[PET-OMAD-S (machine-learned potential)] Al3P3N8 (space group R-3m) (remark: without LO-TO splitting): highest Γ-point phonon frequency = 968 cm⁻¹